Simulation summary

- Ag replacing Cu at the (112)[1-10] STGB in θ-CuAl2, substituting for Cu 1.5 Å from the boundary plane, one solute atom per 0.83 nm²: r²SCAN (remark: not checked against measurements) E_seg relative to a substitutional site in bulk CuAl2 (negative if bound) -0.32 eV
- Ru substituting for Cu at the coincidence interface of Al-terminated θ-CuAl2(001) with N-terminated WC-type TaN(0001), substituting on the most compressed Cu site, one solute atom per 1.08 nm², matched at 3:15 surface cells, rotated by 15°, TaN strained by 0.1% and -3.7%: r²SCAN (remark: not checked against measurements; an idealized interface, with no sites tried inside the TaN) E_seg relative to a substitutional site in bulk CuAl2 (negative if bound) 0.17 eV